Crystal	Symmetry	Functional	Energy required to release solid Sc [eV per atom]
orthorhombic scandium platinum silicide (ScPtSi)	Pnma	r2SCAN	2.36